{"formula": "FeB-type titanium monosilicide(001) surface", "sg": "Pnma, orthorhombic", "case": "5.0-Å-thick slab", "xc": "DFT-r2SCAN", "remark": "doubtful: it includes the strain energy of another functional's geometry", "surface energy [J/m^2]": 2.5}
{"formula": "orthorhombic In3AsSb2(100) surface", "sg": "Imm2, orthorhombic", "case": "9.2-Å-thick slab", "xc": "PBEsol+D3", "remark": "doubtful: it includes the strain energy of another functional's geometry", "surface energy [J/m^2]": 0.6}
{"formula": "L10 PtFe(110) surface", "case": "5.7-Å-thick slab", "xc": "MACE-MPA-0 (machine-learned potential)", "surface energy [J/m^2]": 2.1}
{"formula": "MgZnO2", "sg": "P4/mmm", "case": "(110) surface, 8.5 Å film", "xc": "DFT-r2SCAN", "surface energy [J/m^2]": 0.9}
{"formula": "4H-silver(0001) surface", "sg": "P63/mmc, hexagonal", "case": "4.8-Å-thick slab", "xc": "MACE-MPA-0 (machine-learned potential)", "surface energy [J/m^2]": 0.7, "experiment": "Ag (Fm-3m): mean surface energy = 1.14 J/m² (crystal-vapor)"}
{"formula": "monoclinic BeCd4Se2Te3(010) surface", "sg": "Cm, monoclinic", "case": "4.3-Å-thick slab", "xc": "PBEsol+D3", "remark": "doubtful: it includes the strain energy of another functional's geometry", "surface energy [J/m^2]": 0.5}
{"formula": "trigonal CSi3(11-20) surface", "sg": "P3m1, trigonal", "case": "10.1-Å-thick slab", "xc": "r2SCAN+rVV10", "remark": "doubtful: it includes the strain energy of another functional's geometry", "surface energy [J/m^2]": 0.8}
{"formula": "rock-salt titanium nitride(001) surface", "sg": "Fm-3m, cubic", "case": "10.5-Å-thick slab", "xc": "DFT-PBE", "remark": "doubtful: it includes the strain energy of another functional's geometry", "surface energy [J/m^2]": 1.3}
{"formula": "cubic RhAl3(111) surface", "sg": "Pm-3m, cubic", "case": "13.3-Å-thick slab", "xc": "WC", "remark": "doubtful: it includes the strain energy of another functional's geometry", "surface energy [J/m^2]": 0.7}
{"formula": "WRuN", "sg": "P4/nmm", "case": "(100) surface, 7.1 Å film", "xc": "DFT-r2SCAN", "remark": "doubtful: it includes the strain energy of another functional's geometry", "surface energy [J/m^2]": 2.8}
{"formula": "tetragonal CdZn2Te3(100) surface", "sg": "I-4m2, tetragonal", "case": "6.6-Å-thick slab", "xc": "DFT-r2SCAN", "surface energy [J/m^2]": 0.3}
{"formula": "tetragonal Fe2CoO3(001) surface", "sg": "I4/mmm, tetragonal", "case": "6.3-Å-thick slab", "xc": "PET-OMat-S (machine-learned potential)", "surface energy [J/m^2]": 0.7}
{"formula": "Cd5SeTe4", "sg": "R3m", "case": "(010) surface, 9.3 Å film", "xc": "DFT-PBE", "surface energy [J/m^2]": 0.2}
{"formula": "rhombohedral AuAg6(11-20) surface", "sg": "R-3, rhombohedral", "case": "3.8-Å-thick slab", "xc": "DFT-PBEsol", "surface energy [J/m^2]": 1.1}
{"formula": "Na2TeO3", "sg": "Pma2", "case": "(100) surface, 21.2 Å film", "xc": "DFT-PBE", "surface energy [J/m^2]": 0.3}
{"formula": "Ga4AlP2As3", "sg": "R3m", "case": "(11-20) surface, 5.9 Å film", "xc": "optB88-vdW", "remark": "doubtful: it includes the strain energy of another functional's geometry", "surface energy [J/m^2]": 0.8}